Computed values

Within HSE06 hybrid DFT, migration of the Ag interstitial in wurtzite zinc(II) oxide (path: the lowest for long-range travel within one plane, charge +1) (remark: not checked against measurements) is found to have a migration energy barrier of 0.40 eV.

the aqueous reaction Si(NH2)(NHSiH3)3 + H3PO4 → SiH3(NH2) + Si(NH2)(NHSiH3)2(OP(O)(OH)2) (undissociated molecules at 1 mol/L in pure water, no explicit solvent) was studied in r²SCAN-D4/SMD//B3LYP-D4 (remark: checked against only a few measurements), where its Gibbs free energy change for the reaction at 25 °C equals -65.7 kJ mol⁻¹.

The Hf recoil in hafnium dioxide (monoclinic baddeleyite structure, axes a < b < c, β = 99°, bonded to 7 O, 192-atom cell at 0 K, kicked about 3° off [100], 33° from pointing at a bonded neighbour, on a line that passes 1.1 Å from the O atom 1.7 Å ahead, one trajectory after a recoil of 14.3 eV) was studied in r²SCAN molecular dynamics, where its number of surviving Hf vacancies equals 0.00, its number of surviving O vacancies equals 0.00, its final count of defect atoms (interstitials + shifted atoms + antisites) equals 1, its number of atoms relocated to another lattice site of their own species equals 0.00 and its final PKA distance d_final from its starting site equals 1.3 angstrom.

Within r2SCAN meta-GGA, a N_O-S_O pair in alpha-quartz silicon dioxide (defect charge 0, C1 point symmetry) is found to have an interatomic distance d_N–Si from the defect N, averaged over 2 adjacent Si atoms of 1.683 angstrom and a net integrated spin magnetization of 1 μB.